According to r2SCAN meta-GGA, bixbyite Al2O3 (Ia-3) has a ΔE_f of -3.3 eV atom⁻¹. Experimentally, Al2O3 (phase not stated) has a formation enthalpy of -1669.8 kJ/mol (298 K).